Simulation summary

derived from Berry phases for the Born charges (r2SCAN+U) run on tetragonal strontium nickel tungstate finished: largest principal Born charge of W = 7.37 e
derived from Berry phases for the Born charges (r2SCAN+U) run on Mg2MnWO6 [R3] finished: largest principal Born charge of W = 7.11 e